First-principles data

At the isotropic Eliashberg theory in PBEsol level, hexagonal YbMgGa₄ (P6̄m2) shows a superconducting temperature by isotropic Eliashberg theory of 0.0 K.
According to isotropic Eliashberg theory in PBEsol, tetragonal CaLa₅In₂ (I4/mmm) has a superconducting temperature by isotropic Eliashberg theory of 6.0 K.
According to isotropic Eliashberg theory in r2SCAN, cubic ErRu₃C (Pm3̄m) has a superconducting temperature by isotropic Eliashberg theory of 0.0 K.
At the isotropic Eliashberg theory in PBEsol level, tetragonal NaCuAs (P4/nmm) shows a superconducting temperature by isotropic Eliashberg theory of 0.0 K.
According to isotropic Eliashberg theory in PBEsol, tetragonal ZrCuSiAs (P4/nmm) has a superconducting temperature by isotropic Eliashberg theory of 0.0 K.
At the isotropic Eliashberg theory in PBEsol level, tetragonal Ni₅PdGaTe₂ (I4mm) shows a superconducting temperature by isotropic Eliashberg theory of 0.0 K.
According to isotropic Eliashberg theory in PBEsol, tetragonal LaAcTe (I4/mmm) has a superconducting temperature by isotropic Eliashberg theory of 3.6 K.
According to isotropic Eliashberg theory in PBEsol, Sr2Hg (P4/mmm) has a superconducting temperature by isotropic Eliashberg theory of 0.0 K.
At the isotropic Eliashberg theory in PBEsol level, cubic Zr₃AlH (Pm3̄m) shows a superconducting temperature by isotropic Eliashberg theory of 2.1 K.
According to isotropic Eliashberg theory in PBEsol, hexagonal TlInBi (P6₃/mmc) has a superconducting temperature by isotropic Eliashberg theory of 4.0 K.
At the isotropic Eliashberg theory in r2SCAN level, LaAl2Ge2 (P-3m1) shows a superconducting temperature by isotropic Eliashberg theory of 0.2 K.
According to isotropic Eliashberg theory in PBEsol, HgIn3 (R-3m) has a superconducting temperature by isotropic Eliashberg theory of 4.4 K.
According to isotropic Eliashberg theory in PBEsol, B2 LaTl has a superconducting temperature by isotropic Eliashberg theory of 0.4 K.
According to isotropic Eliashberg theory in PBEsol, cubic NaCaPdH₆ (F4̄3m) has a superconducting temperature by isotropic Eliashberg theory of 3.7 K.
At the isotropic Eliashberg theory in PBEsol level, cubic NbRe (Pm3̄m) shows a superconducting temperature by isotropic Eliashberg theory of 0.0 K. In experiments on NbRe (phase not stated), the superconducting temperature is 3.8 K (not the cubic chi phase).
At the isotropic Eliashberg theory in PBEsol level, rhombohedral ScHfBeAl₃ (R3̄m) shows a superconducting temperature by isotropic Eliashberg theory of 0.2 K.